{"compound": "Zr4Al2CS", "space_group": "P-3m1", "system": "B substituting for C, 1 in 4", "method": "PET-OMAD-S (machine-learned potential)", "ΔE_sub [eV]": 1.23}
{"compound": "CoAl₆", "space_group": "I4/mmm", "method": "SevenNet-l3i5 (machine-learned potential)", "Hill shear modulus [GPa]": 27.59, "E_Hill [GPa]": 76.13, "stiffness matrix element C11 [GPa]": 176.6, "stiffness matrix element C12 [GPa]": 110.6, "stiffness matrix element C13 [GPa]": 76.32, "stiffness matrix element C33 [GPa]": 114.4}
{"compound": "InGa3P3As", "space_group": "P1", "system": "neutral In interstitial, 32-atom cell", "method": "mBJ", "computed largest energy gap near the Fermi level [eV]": 0.899, "computed gap between the highest occupied and lowest unoccupied levels [eV]": 0.000}
{"compound": "GaAlNP(112̄0) surface", "space_group": "P3m1", "system": "slab thickness = 7.0 Å", "method": "PBE", "VBM depth below vacuum [eV]": 5.25}
{"compound": "HfSnO4", "space_group": "P21/m", "method": "HSE06@PBE", "computed smallest direct gap [eV]": 4.627}
{"compound": "TaNbO5", "space_group": "P1", "system": "Ti substituting for Ta (site 3 of 3), 1 in 6", "method": "r2SCAN", "total magnetic moment per cell [μB]": 1, "maximum spin magnetic moment on a single atom [μB]": 0.099}
{"compound": "Mg₃PSb", "space_group": "Cmme", "method": "PBE", "DOS within ~0.4 eV of E_F [states/eV per atom]": 0.234}
{"compound": "cubic BaF2", "space_group": "Fm-3m", "system": "K substituting for Ba, 1 in 8", "method": "PBE", "ΔE_sub [eV]": 6.45}
{"compound": "GST-124(101̄1) surface", "space_group": "R3̄m", "system": "slab thickness = 3.7 Å", "method": "PBEsol", "DOS within ~0.2 eV of E_F [states/eV per atom]": 0.517}
{"compound": "Pb3Se2Te", "space_group": "P-3m1", "system": "under -1.5% of biaxial strain in the (0001) plane ({111} on the underlying cubic axes)", "method": "PBE", "computed gap between the highest occupied and lowest unoccupied levels [eV]": 0.017}
{"compound": "InGaAl₄P₄As₂", "space_group": "C2", "method": "HSE06", "remark": "doubtful: it includes the strain energy of another functional's geometry", "energy of mixing ΔE_mix (reference states: GaAl₂P₂As and InAl₂P₂As, both in space group Imm2) [meV per atom]": 1.390}
{"compound": "YSc₅N₆", "space_group": "P2/m", "method": "PET-MAD-S 1.6+D3(BJ) (machine-learned potential)", "bulk modulus K [GPa]": 190}